DFT results

compound, symmetry, case, theory, calculated band-gap energy [eV], lab value
HfSi5N8, I-4, under uniaxial strain of +1.6% in the [001] direction, PBE0@PBE, 5.4, -
Pb2HfTiO6, R3m, -, HSE06, 4.1, -
BaCaGa4O8, Imm2, "+2% (001) biaxial strain, out-of-plane dimension fixed", HSE06@PBE, 4.8, -
w-BN, P63mc, -, r2SCAN, 5.8, "BN (hexagonal, P63/mmc): band gap 5.9 eV (direct)"